Relaxed structures from a DFT study of GeH4 adsorbed on Ge(100)-(2×1), with one H on each dimer atom

They can include metastable forms and reference structures, such as a clean host or a free molecule. Learned potentials proposed many of the starting structures, and made any amorphous part.

A slab (Ge57H28), relaxed in r2SCAN+rVV10 with the first 32 atoms held:
85
Lattice="11.3135 0 0 0 11.3135 0 0 0 28" pbc="T T F"
H 3.677 0.849 5.007
H 9.331 0.846 5
H 4.808 1.98 5.007
H 10.467 1.982 5
H 0.846 3.674 5
H 6.505 3.677 5.007
H 1.982 4.811 5
H 7.637 4.808 5.007
H 3.674 6.503 5
H 9.334 6.505 5.007
H 4.811 7.639 5
H 10.465 7.637 5.007
H 0.849 9.334 5.007
H 6.503 9.331 5
H 1.98 10.465 5.007
H 7.639 10.467 5
Ge 2.828 0 5.937
Ge 8.485 0 5.937
Ge 0 2.828 5.937
Ge 5.657 2.828 5.937
Ge 2.828 5.657 5.937
Ge 8.485 5.657 5.937
Ge 0 8.485 5.937
Ge 5.657 8.485 5.937
Ge 1.414 1.414 7.352
Ge 7.071 1.414 7.352
Ge 4.243 4.243 7.352
Ge 9.899 4.243 7.352
Ge 1.414 7.071 7.352
Ge 7.071 7.071 7.352
Ge 4.243 9.899 7.352
Ge 9.899 9.899 7.352
Ge 11.291 0.021 8.758
Ge 8.507 2.806 8.758
Ge 2.807 2.852 8.757
Ge 0.023 5.635 8.758
Ge 5.634 5.679 8.758
Ge 2.851 8.462 8.758
Ge 8.463 8.507 8.758
Ge 5.679 11.291 8.758
Ge 4.243 1.415 10.082
Ge 7.07 4.242 10.083
Ge 9.9 7.071 10.082
Ge 1.414 9.898 10.083
Ge 9.899 1.414 10.252
Ge 1.418 4.246 10.254
Ge 4.241 7.07 10.256
Ge 7.069 9.898 10.253
Ge 2.829 0 11.441
Ge 5.655 2.829 11.446
Ge 8.486 5.657 11.442
Ge 0.001 8.483 11.446
Ge 0.003 2.831 11.707
Ge 2.83 5.658 11.723
Ge 5.655 8.484 11.714
Ge 8.484 11.312 11.71
Ge 1.498 1.335 12.995
Ge 6.988 1.493 12.998
Ge 4.328 4.159 13.012
Ge 9.821 4.326 12.995
Ge 7.155 6.987 13.001
Ge 1.331 7.155 13.011
Ge 9.979 9.817 12.998
Ge 4.159 9.983 13.001
Ge 5.126 0.53 14.26
Ge 3.359 2.292 14.262
Ge 7.965 3.351 14.253
Ge 6.204 5.116 14.258
Ge 10.778 6.187 14.262
Ge 9.015 7.955 14.26
Ge 2.288 9.031 14.258
Ge 0.524 10.793 14.253
H 2.928 5.751 15.51
H 5.504 0.151 15.703
H 2.974 2.657 15.705
H 8.342 2.977 15.696
H 5.857 5.485 15.71
H 11.144 5.803 15.705
H 8.637 8.332 15.703
H 2.657 8.683 15.71
H 0.149 11.17 15.696
Ge 3.135 5.947 17.008
H 4.192 7.016 17.236
H 3.595 4.635 17.625
H 1.822 6.385 17.64

A slab (Ge57H28), relaxed in r2SCAN+rVV10 with the first 32 atoms held:
85
Lattice="11.3135 0 0 0 11.3135 0 0 0 28" pbc="T T F"
H 3.677 0.849 5.007
H 9.331 0.846 5
H 4.808 1.98 5.007
H 10.467 1.982 5
H 0.846 3.674 5
H 6.505 3.677 5.007
H 1.982 4.811 5
H 7.637 4.808 5.007
H 3.674 6.503 5
H 9.334 6.505 5.007
H 4.811 7.639 5
H 10.465 7.637 5.007
H 0.849 9.334 5.007
H 6.503 9.331 5
H 1.98 10.465 5.007
H 7.639 10.467 5
Ge 2.828 0 5.937
Ge 8.485 0 5.937
Ge 0 2.828 5.937
Ge 5.657 2.828 5.937
Ge 2.828 5.657 5.937
Ge 8.485 5.657 5.937
Ge 0 8.485 5.937
Ge 5.657 8.485 5.937
Ge 1.414 1.414 7.352
Ge 7.071 1.414 7.352
Ge 4.243 4.243 7.352
Ge 9.899 4.243 7.352
Ge 1.414 7.071 7.352
Ge 7.071 7.071 7.352
Ge 4.243 9.899 7.352
Ge 9.899 9.899 7.352
Ge 11.291 0.021 8.758
Ge 8.507 2.806 8.758
Ge 2.807 2.852 8.757
Ge 0.023 5.635 8.758
Ge 5.634 5.679 8.758
Ge 2.851 8.462 8.758
Ge 8.463 8.507 8.758
Ge 5.679 11.291 8.758
Ge 4.243 1.415 10.082
Ge 7.069 4.242 10.083
Ge 9.9 7.071 10.083
Ge 1.414 9.898 10.083
Ge 9.899 1.414 10.252
Ge 1.418 4.246 10.254
Ge 4.241 7.07 10.256
Ge 7.069 9.898 10.253
Ge 2.829 0 11.441
Ge 5.655 2.829 11.446
Ge 8.485 5.657 11.441
Ge 0.001 8.483 11.447
Ge 0.003 2.831 11.707
Ge 2.83 5.658 11.723
Ge 5.655 8.484 11.714
Ge 8.483 11.312 11.71
Ge 1.498 1.335 12.995
Ge 6.988 1.493 12.998
Ge 4.327 4.159 13.011
Ge 9.82 4.326 12.995
Ge 7.154 6.987 13.001
Ge 1.331 7.155 13.012
Ge 9.979 9.817 12.998
Ge 4.159 9.983 13.001
Ge 5.126 0.53 14.26
Ge 3.359 2.292 14.262
Ge 7.964 3.352 14.253
Ge 6.203 5.116 14.258
Ge 10.777 6.187 14.262
Ge 9.015 7.955 14.26
Ge 2.288 9.032 14.258
Ge 0.523 10.793 14.253
H 2.927 5.756 15.513
H 5.504 0.151 15.703
H 2.974 2.658 15.705
H 8.342 2.977 15.696
H 5.854 5.485 15.71
H 11.142 5.802 15.706
H 8.637 8.332 15.703
H 2.657 8.684 15.71
H 0.149 11.17 15.697
Ge 3.122 5.957 17.012
H 4.189 7.015 17.245
H 3.562 4.642 17.64
H 1.808 6.412 17.629

A slab (Ge57H28), relaxed in r2SCAN+rVV10 with the first 32 atoms held:
85
Lattice="11.3135 0 0 0 11.3135 0 0 0 28" pbc="T T F"
H 3.677 0.849 5.007
H 9.331 0.846 5
H 4.808 1.98 5.007
H 10.467 1.982 5
H 0.846 3.674 5
H 6.505 3.677 5.007
H 1.982 4.811 5
H 7.637 4.808 5.007
H 3.674 6.503 5
H 9.334 6.505 5.007
H 4.811 7.639 5
H 10.465 7.637 5.007
H 0.849 9.334 5.007
H 6.503 9.331 5
H 1.98 10.465 5.007
H 7.639 10.467 5
Ge 2.828 0 5.937
Ge 8.485 0 5.937
Ge 0 2.828 5.937
Ge 5.657 2.828 5.937
Ge 2.828 5.657 5.937
Ge 8.485 5.657 5.937
Ge 0 8.485 5.937
Ge 5.657 8.485 5.937
Ge 1.414 1.414 7.352
Ge 7.071 1.414 7.352
Ge 4.243 4.243 7.352
Ge 9.899 4.243 7.352
Ge 1.414 7.071 7.352
Ge 7.071 7.071 7.352
Ge 4.243 9.899 7.352
Ge 9.899 9.899 7.352
Ge 11.291 0.023 8.758
Ge 8.508 2.807 8.758
Ge 2.805 2.851 8.757
Ge 0.022 5.634 8.758
Ge 5.636 5.679 8.758
Ge 2.85 8.463 8.758
Ge 8.463 8.506 8.758
Ge 5.678 11.291 8.758
Ge 4.24 1.413 10.082
Ge 7.072 4.243 10.084
Ge 9.898 7.069 10.084
Ge 1.414 9.901 10.082
Ge 9.901 1.417 10.255
Ge 1.411 4.24 10.255
Ge 4.242 7.07 10.253
Ge 7.071 9.899 10.253
Ge 2.827 0 11.445
Ge 5.654 2.828 11.44
Ge 8.487 5.653 11.45
Ge 11.312 8.487 11.44
Ge 8.487 0 11.709
Ge 0 2.828 11.723
Ge 2.827 5.654 11.711
Ge 5.657 8.483 11.712
Ge 1.498 1.329 13.01
Ge 6.987 1.495 12.992
Ge 4.323 4.158 13.001
Ge 9.816 4.323 13.016
Ge 7.152 6.987 13.001
Ge 1.331 7.154 12.995
Ge 9.982 9.818 12.999
Ge 4.16 9.979 12.999
Ge 5.131 0.526 14.255
Ge 3.367 2.29 14.261
Ge 7.943 3.355 14.259
Ge 6.184 5.125 14.259
Ge 10.782 6.198 14.259
Ge 9.014 7.958 14.258
Ge 2.298 9.012 14.258
Ge 0.533 10.775 14.262
H 11.279 2.886 15.576
H 5.512 0.15 15.698
H 3.006 2.661 15.709
H 8.296 2.962 15.703
H 5.807 5.5 15.703
H 11.17 5.848 15.706
H 8.639 8.335 15.702
H 2.675 8.63 15.7
H 0.156 11.14 15.707
Ge 11.282 3.064 17.09
H 1.254 3.758 17.514
H 10.088 3.911 17.502
H 11.194 1.699 17.756

A slab (Ge57H28), relaxed in r2SCAN+rVV10 with the first 32 atoms held:
85
Lattice="11.3135 0 0 0 11.3135 0 0 0 28" pbc="T T F"
H 3.677 0.849 5.007
H 9.331 0.846 5
H 4.808 1.98 5.007
H 10.467 1.982 5
H 0.846 3.674 5
H 6.505 3.677 5.007
H 1.982 4.811 5
H 7.637 4.808 5.007
H 3.674 6.503 5
H 9.334 6.505 5.007
H 4.811 7.639 5
H 10.465 7.637 5.007
H 0.849 9.334 5.007
H 6.503 9.331 5
H 1.98 10.465 5.007
H 7.639 10.467 5
Ge 2.828 0 5.937
Ge 8.485 0 5.937
Ge 0 2.828 5.937
Ge 5.657 2.828 5.937
Ge 2.828 5.657 5.937
Ge 8.485 5.657 5.937
Ge 0 8.485 5.937
Ge 5.657 8.485 5.937
Ge 1.414 1.414 7.352
Ge 7.071 1.414 7.352
Ge 4.243 4.243 7.352
Ge 9.899 4.243 7.352
Ge 1.414 7.071 7.352
Ge 7.071 7.071 7.352
Ge 4.243 9.899 7.352
Ge 9.899 9.899 7.352
Ge 11.291 0.021 8.758
Ge 8.507 2.807 8.758
Ge 2.807 2.852 8.757
Ge 0.023 5.635 8.758
Ge 5.634 5.679 8.758
Ge 2.851 8.462 8.758
Ge 8.463 8.507 8.758
Ge 5.679 11.291 8.758
Ge 4.243 1.415 10.082
Ge 7.069 4.242 10.084
Ge 9.9 7.071 10.082
Ge 1.414 9.898 10.083
Ge 9.899 1.414 10.253
Ge 1.418 4.246 10.254
Ge 4.241 7.069 10.256
Ge 7.069 9.898 10.253
Ge 2.828 0 11.441
Ge 5.654 2.83 11.447
Ge 8.485 5.657 11.441
Ge 0 8.483 11.446
Ge 0.002 2.831 11.708
Ge 2.829 5.658 11.722
Ge 5.655 8.484 11.714
Ge 8.483 11.312 11.71
Ge 1.497 1.335 12.995
Ge 6.988 1.494 12.998
Ge 4.327 4.16 13.012
Ge 9.82 4.326 12.995
Ge 7.155 6.987 13.001
Ge 1.33 7.156 13.011
Ge 9.979 9.817 12.998
Ge 4.159 9.983 13.001
Ge 5.126 0.53 14.26
Ge 3.358 2.292 14.262
Ge 7.964 3.352 14.253
Ge 6.203 5.116 14.258
Ge 10.778 6.187 14.262
Ge 9.015 7.954 14.26
Ge 2.287 9.031 14.258
Ge 0.523 10.793 14.253
H 2.924 5.744 15.52
H 5.503 0.152 15.703
H 2.973 2.657 15.706
H 8.341 2.978 15.697
H 5.855 5.486 15.71
H 11.143 5.802 15.705
H 8.636 8.332 15.703
H 2.657 8.682 15.71
H 0.148 11.17 15.697
Ge 3.117 5.949 17.019
H 4.183 7.009 17.251
H 3.558 4.636 17.65
H 1.802 6.403 17.635
